Simulation summary

formula	space group	case	functional	result
monoclinic Ga₂O₃	-	complex formed by a substitutional zinc impurity at the gallium site and a substitutional lithium impurity at the gallium site, defect charge 0, S = 1/2, Ga positions (4 × O, d_avg = 1.84 Å) and (4 × O, d_avg = 1.84 Å), ~C1 point symmetry	r²SCAN on HSE06 geometries	spin population summed over all Ga atoms -0.02 electrons; spin population summed over all Li atoms 0.00 electrons; spin population summed over all O atoms 1.02 electrons; spin population summed over all Zn atoms 0.00 electrons
wurtzite GaN	P63mc	Mn on Ga's site next to Zn on Ga's site, charge -1, spin 2, about Cs symmetry	r²SCAN on HSE06 geometries	spin population summed over all Ga atoms 0.12 electrons; spin population summed over all Mn atoms 3.73 electrons; spin population summed over all N atoms 0.15 electrons; spin population summed over all Zn atoms 0.00 electrons